First-principles data

Calculations on Fe3F8·2H2O in P-1 with r2SCAN+U shifted to the HSE06 gap yield a calculated absorption onset relative to the band gap of 0.02 eV, a direct absorption onset at α = 10 μm⁻¹ of 1.35 eV and a direct absorption coefficient at 589 nm of 0.00 per μm.